DFT results

Q: What does DFT (PBEsol) give for a sheet of As2Se2S?
A: The mean distance to the nearest neighbour is 2.330 Å, the height between the outermost atoms is 3.059 Å, the lattice constant a is 4.123 Å, the lattice constant b is 12.52 Å, the mean distance from Se to its 2 nearest neighbours is 2.445 Å and the mean distance from S to its 2 nearest neighbours is 2.279 Å.

Task: estimate the PET-OMat-S (machine-learned potential) result for ZrTiSi2Ge2 (space group #3).
Answer: volume 16.5 Å³/atom

Task: estimate the DFT (PBE) result for a Sb(Mg) center in magnesium oxide (substituted fraction x = 1/27).
Answer: lattice constant a 4.304 Å, mean distance from the doped site to its 6 nearest neighbours 2.305 Å and change in volume per atom 4.113 %

Q: What does DFT (PBEsol) give for the (110) surface of Hf2ZrCN2 (space group #107) (d_slab = 4.5 Å)?
A: The surface energy is 1.89 J/m2.

Task: estimate the LDA+U result for a two-dimensional (2D) nanosheet of GeTiO3 (space group #148) (layer count 1).
Answer: ionization energy 5.91 eV

Task: estimate the MACE-MPA-0 (machine-learned potential) result for the (10-10) surface of NiFe (space group R-3m) (4.3 Å film).
Answer: surface energy 2.14 J/m2

Q: What does DFT-LDA give for a two-dimensional (2D) nanosheet of ferrous chloride (space group #166) (layer count 1)?
A: The work function is 5.34 eV.

Q: What does DFT (r2SCAN) give for the (010) surface of Sr3As4 (space group #43) (d_slab = 13.3 Å)?
A: The surface energy is 0.55 J/m2.

Task: estimate the DFT (PBE) result for the (110) surface of Fe3Si (space group Fm-3m) (9.9 Å film).
Answer: surface energy 2.25 J/m2

Task: estimate the DFT (PBE) result for In2NAs (space group R3m).
Answer: density of states within about 0.4 eV of the Fermi level 0.193 states/eV per atom

Task: estimate the MACE-MPA-0 (machine-learned potential) result for the (11-20) surface of Sc4InGa (space group #187) (d_slab = 5.0 Å).
Answer: surface energy 0.95 J/m2

Task: estimate the WC result for the (11-20) surface of CsKBr2 (space group #166) (d_slab = 7.4 Å).
Answer: ionization energy 5.22 eV